First-principles data

interface between Na(110) and Na$_2$O(111) by r²SCAN+rVV10 => interfacial distance 2.57 Å